Simulation summary

Q: What does PBEsol on r2SCAN geometries give for an N vacancy (in the electrode's outer plane; nearest its centre are Ti at 2.2 Å, Ti at 2.3 Å and Ti at 2.3 Å) in a stack of a-SiO2 between two TiN(001) contacts (1.7 extra O/nm²) (remark: atoms' shifts narrowly missed their lab check; one small model of the interface)?
A: The initial-state O 1s BE with the defect minus that without it, for one atom 3.0 Å from the defect center is 0.02 eV, the initial-state O 1s BE with the defect minus that without it, for one atom 3.2 Å from the defect center is 0.01 eV and the defect-induced Ti 2p BE shift without final-state effects (mean of 2 atoms 3.6 Å from the defect center) is 0.04 eV.

Task: estimate the PBEsol on HSE06 geometries result for interstitial O (charge +2; 6.2 Å into the amorphous InGaZnO4 from the interface; nearest its centre are O at 0.0 Å, O at 1.4 Å and Zn at 2.0 Å) in a stack of bilayer of a-SiO2 on top of a-InGaZnO4 (remark: atoms' shifts narrowly missed their lab check; one small model of the interface; includes a wider rearrangement of the stack; an unsure alignment; atoms move off their sites).
Answer: defect-induced ΔE_B(O 1s) (initial state, one atom 3.0 Å from the defect center, 3rd highest of 3 distinct values there) 0.06 eV, defect-induced ΔE_B(O 1s) (initial state, one atom 3.0 Å from the defect center, 2nd highest of 3 distinct values there) 0.17 eV, defect-induced chemical shift of the oxygen 1s binding energy (initial state, one atom, highest value among 3 environments at 3.0 Å from the defect centre) 0.31 eV, initial-state O 1s BE with the defect minus that without it, for one atom 3.1 Å from the defect center 0.16 eV, defect-induced ΔE_B(O 1s) (initial state, one atom 3.2 Å from the defect center, 3rd highest of 3 distinct values there) -0.15 eV and defect-induced ΔE_B(O 1s) (initial state, one atom 3.2 Å from the defect center, 2nd highest of 3 distinct values there) 0.33 eV

Q: What does PBEsol on r2SCAN geometries give for an O vacancy (2.0 Å into the monoclinic ZrO2(010) from the electrode's outer plane; nearest its centre are Zr at 1.9 Å, Zr at 2.0 Å and Ti at 2.1 Å) in a stack of m-ZrO2(010) with TiN(001) top and bottom electrodes (remark: atoms' shifts narrowly missed their lab check; one small model of the interface; the stack has a lower, rebuilt form; the stack's own moments are left out)?
A: The defect-induced O 1s BE shift without final-state effects (mean of 2 atoms 2.9 Å from the defect center) is 0.08 eV, the initial-state N 1s BE with the defect minus that without it, for one atom 2.9 Å from the defect center is 0.00 eV, the initial-state O 1s BE with the defect minus that without it, for one atom 3.0 Å from the defect center is 0.10 eV, the defect-induced N 1s BE shift without final-state effects (mean of 2 atoms 3.0 Å from the defect center) is 0.06 eV, the initial-state O 1s BE with the defect minus that without it, for one atom 3.2 Å from the defect center is 0.05 eV and the initial-state Ti 2p BE with the defect minus that without it, for one atom 3.5 Å from the defect center is 0.02 eV.

Task: estimate the PBEsol on HSE06+D3(BJ) geometries result for interstitial H (charge +1; 5.4 Å into the amorphous HfO2 from the interface; nearest its centre are H at 0.0 Å, O at 1.0 Å and O at 1.7 Å) in a stack of amorphous HfO2 film on a monolayer of MoS2 (remark: atoms' shifts narrowly missed their lab check; one small model of the interface).
Answer: initial-state O 1s BE with the defect minus that without it, for one atom 3.3 Å from the defect center 0.18 eV, defect-induced chemical shift of the oxygen 1s binding energy (initial state, one atom, lower-valued of 2 environments at 3.4 Å from the defect centre) 0.16 eV and defect-induced initial-state O 1s binding-energy shift for one atom 3.4 Å from the defect center (higher-valued of 2 site types at that distance) 0.40 eV

Task: estimate the PBEsol on HSE06 geometries result for an O vacancy (charge 0; 5.2 Å into the amorphous In3GaZn2O8 from the interface; nearest its centre are Zn at 1.5 Å, Zn at 1.8 Å and In at 2.0 Å) in a stack of bilayer of a-Al2O3 on top of a-In3GaZn2O8 (remark: atoms' shifts narrowly missed their lab check; one small model of the interface).
Answer: initial-state O 1s BE with the defect minus that without it, for one atom 2.9 Å from the defect center 0.04 eV, initial-state O 1s BE with the defect minus that without it, for one atom 3.0 Å from the defect center 0.14 eV, mean initial-state O 1s core-level shift (CLS) in binding energy due to the defect for 2 atoms at 3.1 Å from its centre (lower in value of 2 inequivalent sets there) -0.08 eV, defect-induced initial-state O 1s binding-energy shift for one atom 3.1 Å from the defect center (higher-valued of 2 site types at that distance) -0.01 eV, initial-state Zn 2p BE with the defect minus that without it, for one atom 3.2 Å from the defect center 0.07 eV and initial-state O 1s BE with the defect minus that without it, for one atom 3.2 Å from the defect center -0.06 eV

Task: estimate the PBEsol on HSE06 geometries result for a Ga dangling bond (backed by three N) (charge 0; spin moment 1 μB; 0.7 Å into the GaN from the interface at the Ga face (0001) of GaN; nearest its centre are Ga at 0.0 Å, N at 2.0 Å and N at 2.0 Å) in a stack of HfO2 on GaN(0001) (remark: atoms' shifts narrowly missed their lab check; one small model of the interface).
Answer: initial-state O 1s BE with the defect minus that without it, for one atom 3.4 Å from the defect center 0.04 eV, initial-state O 1s BE with the defect minus that without it, for one atom 3.6 Å from the defect center 0.02 eV and initial-state O 1s BE with the defect minus that without it, for one atom 3.7 Å from the defect center 0.01 eV

Q: What does PBEsol on HSE06 geometries give for an O vacancy with added 2 H (charge +4; 6.2 Å into the amorphous InGa3Zn2O8 from the interface; nearest its centre are O at 1.4 Å, H at 1.6 Å and H at 2.2 Å) in a stack of bilayer of a-HfO2 on top of a-InGa3Zn2O8 (remark: atoms' shifts narrowly missed their lab check; one small model of the interface; includes a wider rearrangement of the stack; atoms move off their sites; the passivant doesn't stay bonded at the defect)?
A: The initial-state O 1s BE with the defect minus that without it, for one atom 4.8 Å from the defect center is 0.52 eV.

Task: estimate the PBEsol on HSE06 geometries result for an O vacancy (charge -2; 0.4 Å into the orthorhombic Hf0.5Zr0.5O2 from the interface; nearest its centre are Si at 1.0 Å, Zr at 2.1 Å and Hf at 2.2 Å) in a stack of orthorhombic-phase (100) Hf0.5Zr0.5O2 on top of a-SiO2 (remark: atoms' shifts narrowly missed their lab check; one small model of the interface; the alloy is an ordered stand-in).
Answer: defect-induced initial-state O 1s binding-energy shift for one atom 2.5 Å from the defect center (higher-valued of 2 site types at that distance) -0.42 eV, initial-state O 1s BE with the defect minus that without it, for one atom 2.8 Å from the defect center -2.00 eV, defect-induced chemical shift of the oxygen 1s binding energy (initial state, one atom, lower-valued of 2 environments at 3.1 Å from the defect centre) -0.55 eV, defect-induced initial-state O 1s binding-energy shift for one atom 3.1 Å from the defect center (higher-valued of 2 site types at that distance) -0.43 eV, defect-induced O 1s BE shift without final-state effects (mean of 2 atoms 3.3 Å from the defect center) -0.55 eV and initial-state O 1s BE with the defect minus that without it, for one atom 3.4 Å from the defect center -0.50 eV

Q: What does PBEsol on HSE06 geometries give for an O vacancy (charge 0; 4.3 Å into the amorphous SiO2 from the interface; nearest its centre are Si at 1.2 Å, Si at 1.3 Å and O at 2.2 Å) in a stack of SiO2 on GaN(1-100) (remark: atoms' shifts narrowly missed their lab check; one small model of the interface)?
A: The initial-state O 1s BE with the defect minus that without it, for one atom 3.5 Å from the defect center is -0.05 eV and the initial-state O 1s BE with the defect minus that without it, for one atom 3.6 Å from the defect center is -0.05 eV.

Q: What does PBEsol on HSE06 geometries give for interstitial H (charge +1; 1.4 Å into the amorphous SiO2 from the interface at the Si face (0001) of 4H-SiC; nearest its centre are H at 0.0 Å, O at 1.0 Å and Si at 2.4 Å) in a stack of nitrogen-containing SiO2 on the ±(0001) surfaces of 4H-SiC (remark: atoms' shifts narrowly missed their lab check; one small model of the interface)?
A: The initial-state O 1s BE with the defect minus that without it, for one atom 1.0 Å from the defect center is 3.21 eV, the defect-induced chemical shift of the silicon 2p binding energy (initial state, one atom, lower-valued of 2 environments at 2.4 Å from the defect centre) is 1.12 eV, the defect-induced initial-state Si 2p binding-energy shift for one atom 2.4 Å from the defect center (higher-valued of 2 site types at that distance) is 1.29 eV, the initial-state O 1s BE with the defect minus that without it, for one atom 2.5 Å from the defect center is 0.70 eV, the initial-state N 1s BE with the defect minus that without it, for one atom 2.6 Å from the defect center is 0.74 eV and the initial-state O 1s BE with the defect minus that without it, for one atom 2.7 Å from the defect center is 0.96 eV.

Q: What does PBEsol on r2SCAN geometries give for an O vacancy (2.1 Å into the orthorhombic Hf0.5Zr0.5O2 from the electrode's outer plane that the polarization points towards; nearest its centre are O at 1.8 Å, Zr at 2.2 Å and Zr at 2.3 Å) in a stack of orthorhombic Hf0.5Zr0.5O2 between W(001) electrodes with 6.0 more O per nm² (remark: atoms' shifts narrowly missed their lab check; one small model of the interface; the stack has a lower, rebuilt form)?
A: The initial-state O 1s BE with the defect minus that without it, for one atom 1.8 Å from the defect center is 0.40 eV, the initial-state Zr 3d BE with the defect minus that without it, for one atom 2.2 Å from the defect center is 0.20 eV, the initial-state Zr 3d BE with the defect minus that without it, for one atom 2.3 Å from the defect center is 0.29 eV, the initial-state O 1s BE with the defect minus that without it, for one atom 2.3 Å from the defect center is 0.60 eV, the initial-state W 4f BE with the defect minus that without it, for one atom 2.4 Å from the defect center is -0.17 eV and the defect-induced chemical shift of the oxygen 1s binding energy (initial state, one atom, lower-valued of 2 environments at 2.6 Å from the defect centre) is 0.11 eV.

Task: estimate the PBEsol on HSE06 geometries result for In on Al's site (charge 0; 2.1 Å into the amorphous Al2O3 from the interface; nearest its centre are In at 0.0 Å, O at 2.0 Å and O at 2.0 Å) in a stack of bilayer of a-Al2O3 on top of a-InGaZn4O7 (remark: atoms' shifts narrowly missed their lab check; one small model of the interface).
Answer: defect-induced ΔE_B(O 1s) (initial state, one atom 2.0 Å from the defect center, 3rd highest of 3 distinct values there) -0.06 eV, defect-induced ΔE_B(O 1s) (initial state, one atom 2.0 Å from the defect center, 2nd highest of 3 distinct values there) 0.04 eV, defect-induced chemical shift of the oxygen 1s binding energy (initial state, one atom, highest value among 3 environments at 2.0 Å from the defect centre) 0.21 eV, initial-state O 1s BE with the defect minus that without it, for one atom 2.1 Å from the defect center 0.03 eV, initial-state O 1s BE with the defect minus that without it, for one atom 2.3 Å from the defect center 0.50 eV and initial-state Al 2p BE with the defect minus that without it, for one atom 2.9 Å from the defect center 0.10 eV

Q: What does PBEsol on HSE06 geometries give for an O vacancy (charge 0; 4.8 Å into the amorphous HfO2 from the SiO2/HfO2 interface nearest the channel's upper face; nearest its centre are Hf at 1.9 Å, Hf at 2.1 Å and O at 2.5 Å) in a stack of film of HfO2 on SiO2-covered Si(110) (remark: atoms' shifts narrowly missed their lab check; one small model of the interface)?
A: The initial-state O 1s BE with the defect minus that without it, for one atom 3.5 Å from the defect center is -0.26 eV and the initial-state O 1s BE with the defect minus that without it, for one atom 3.7 Å from the defect center is -0.09 eV.

Q: What does PBEsol on HSE06 geometries give for an O vacancy (charge +2; 0.9 Å into the amorphous Hf0.5Zr0.5O2 from the SiO2/Hf0.5Zr0.5O2 interface nearest the channel's lower face; nearest its centre are O at 2.1 Å, Zr at 2.2 Å and O at 2.3 Å) in a stack of Hf0.5Zr0.5O2/SiO2 on Si(001) (remark: atoms' shifts narrowly missed their lab check; one small model of the interface; includes a wider rearrangement of the stack; atoms move off their sites)?
A: The initial-state O 1s BE with the defect minus that without it, for one atom 3.2 Å from the defect center is -0.23 eV, the initial-state O 1s BE with the defect minus that without it, for one atom 3.4 Å from the defect center is -0.32 eV, the initial-state Si 2p BE with the defect minus that without it, for one atom 3.5 Å from the defect center is -0.31 eV, the initial-state O 1s BE with the defect minus that without it, for one atom 3.5 Å from the defect center is 0.12 eV, the initial-state Hf 4f BE with the defect minus that without it, for one atom 3.6 Å from the defect center is 0.24 eV and the initial-state Si 2p BE with the defect minus that without it, for one atom 3.6 Å from the defect center is 0.16 eV.

Q: What does PBEsol on r2SCAN geometries give for interstitial O (3.8 Å into the monoclinic HfO2(010) from the electrode's outer plane; nearest its centre are O at 0.0 Å, Hf at 2.1 Å and Hf at 2.1 Å) in a stack of Mo(110)–monoclinic HfO2(010)–Mo(110) junction with O added at an areal density of 5.6 nm⁻² (remark: atoms' shifts narrowly missed their lab check; one small model of the interface; includes a wider rearrangement of the stack; atoms move off their sites)?
A: The initial-state O 1s BE with the defect minus that without it, for one atom 3.4 Å from the defect center is -0.14 eV, the defect-induced chemical shift of the oxygen 1s binding energy (initial state, one atom, lower-valued of 2 environments at 3.6 Å from the defect centre) is -0.14 eV, the defect-induced initial-state O 1s binding-energy shift for one atom 3.6 Å from the defect center (higher-valued of 2 site types at that distance) is 0.00 eV and the initial-state Hf 4f BE with the defect minus that without it, for one atom 3.6 Å from the defect center is -0.08 eV.

Q: What does PBEsol on HSE06 geometries give for an O vacancy (charge 0; 1.8 Å into the amorphous ZrO2 from the interface; nearest its centre are Zr at 2.1 Å, Zr at 2.2 Å and O at 2.3 Å) in a stack of bilayer of a-ZrO2 on top of a-Al2O3 (remark: atoms' shifts narrowly missed their lab check; one small model of the interface)?
A: The initial-state O 1s BE with the defect minus that without it, for one atom 3.2 Å from the defect center is 0.02 eV, the initial-state Zr 3d BE with the defect minus that without it, for one atom 3.4 Å from the defect center is 0.02 eV, the initial-state Zr 3d BE with the defect minus that without it, for one atom 3.5 Å from the defect center is -0.02 eV and the initial-state Al 2p BE with the defect minus that without it, for one atom 3.6 Å from the defect center is 0.11 eV.

Task: estimate the PBEsol on r2SCAN geometries result for N on O's site (1.3 Å outside the electrode's outer plane; nearest its centre are N at 0.0 Å, W at 2.0 Å and W at 2.1 Å) in a stack of sandwich of non-crystalline HfO2 between tungsten (110) slabs enriched in oxygen by 6.2 atoms per nm² (remark: atoms' shifts narrowly missed their lab check; one small model of the interface; the stack has a lower, rebuilt form).
Answer: initial-state O 1s BE with the defect minus that without it, for one atom 2.9 Å from the defect center -0.04 eV, initial-state Hf 4f BE with the defect minus that without it, for one atom 2.9 Å from the defect center 0.01 eV, initial-state O 1s BE with the defect minus that without it, for one atom 3.1 Å from the defect center 0.26 eV, initial-state O 1s BE with the defect minus that without it, for one atom 3.2 Å from the defect center 0.17 eV, initial-state W 4f BE with the defect minus that without it, for one atom 3.2 Å from the defect center 0.03 eV and defect-induced chemical shift of the oxygen 1s binding energy (initial state, one atom, lower-valued of 2 environments at 3.5 Å from the defect centre) -0.07 eV

Q: What does PBEsol on HSE06 geometries give for an O vacancy (charge +1; spin moment 1 μB; 4.4 Å into the amorphous Al2O3 from the interface; nearest its centre are Al at 1.9 Å, Al at 2.0 Å and Al at 2.1 Å) in a stack of amorphous Al2O3 film on a β-Ga2O3(-201) substrate (remark: atoms' shifts narrowly missed their lab check; one small model of the interface; the glass has partly ordered)?
A: The defect-induced initial-state O 1s binding-energy shift for one atom 2.5 Å from the defect center (higher-valued of 2 site types at that distance) is 0.90 eV, the initial-state O 1s BE with the defect minus that without it, for one atom 2.8 Å from the defect center is 0.65 eV, the defect-induced O 1s BE shift without final-state effects (mean of 2 atoms 2.9 Å from the defect center) is 0.57 eV, the initial-state Al 2p BE with the defect minus that without it, for one atom 3.0 Å from the defect center is 0.49 eV, the initial-state Al 2p BE with the defect minus that without it, for one atom 3.1 Å from the defect center is 0.40 eV and the defect-induced O 1s BE shift without final-state effects (mean of 2 atoms 3.4 Å from the defect center) is 0.32 eV.

Q: What does PBEsol on HSE06 geometries give for a regular Si-Si bond with added F (charge -1; 0.3 Å into the amorphous SiO2 from the interface; nearest its centre are Si at 1.3 Å, Si at 1.7 Å and F at 1.9 Å) in a stack of Si(001) with an overlayer of SiO2 (remark: atoms' shifts narrowly missed their lab check; one small model of the interface; the passivant doesn't stay bonded at the defect)?
A: The initial-state O 1s BE with the defect minus that without it, for one atom 4.8 Å from the defect center is -0.30 eV.

Q: What does PBEsol on r2SCAN geometries give for an N vacancy (0.3 Å outside the electrode's outer plane; nearest its centre are O at 1.1 Å, Ta at 2.0 Å and Ta at 2.1 Å) in a stack of a-HfO2 between two TaN(001) contacts (4.8 extra O/nm²) (remark: atoms' shifts narrowly missed their lab check; one small model of the interface; the stack has a lower, rebuilt form; includes a wider rearrangement of the stack; atoms move off their sites)?
A: The initial-state O 1s BE with the defect minus that without it, for one atom 1.1 Å from the defect center is 1.21 eV, the initial-state Ta 4f BE with the defect minus that without it, for one atom 2.0 Å from the defect center is 0.32 eV, the initial-state Ta 4f BE with the defect minus that without it, for one atom 2.1 Å from the defect center is 0.08 eV, the defect-induced ΔE_B(Ta 4f) (initial state, one atom 2.3 Å from the defect center, 3rd highest of 3 distinct values there) is -0.60 eV, the defect-induced ΔE_B(Ta 4f) (initial state, one atom 2.3 Å from the defect center, 2nd highest of 3 distinct values there) is -0.40 eV and the defect-induced chemical shift of the tantalum 4f binding energy (initial state, one atom, highest value among 3 environments at 2.3 Å from the defect centre) is 0.00 eV.

Task: estimate the PBEsol on HSE06 geometries result for an O vacancy with added S (charge 0; 2.6 Å into the amorphous InGaZnO4 from the interface; nearest its centre are S at 0.0 Å, Ga at 2.2 Å and Zn at 2.3 Å) in a stack of bilayer of a-Al2O3 on top of a-InGaZnO4 (remark: atoms' shifts narrowly missed their lab check; one small model of the interface).
Answer: initial-state O 1s BE with the defect minus that without it, for one atom 2.9 Å from the defect center 0.24 eV, defect-induced chemical shift of the oxygen 1s binding energy (initial state, one atom, lower-valued of 2 environments at 3.0 Å from the defect centre) -0.07 eV, defect-induced initial-state O 1s binding-energy shift for one atom 3.0 Å from the defect center (higher-valued of 2 site types at that distance) 0.01 eV, initial-state Zn 2p BE with the defect minus that without it, for one atom 3.1 Å from the defect center 0.02 eV, initial-state O 1s BE with the defect minus that without it, for one atom 3.1 Å from the defect center 0.00 eV and defect-induced O 1s BE shift without final-state effects (mean of 2 atoms 3.2 Å from the defect center) 0.03 eV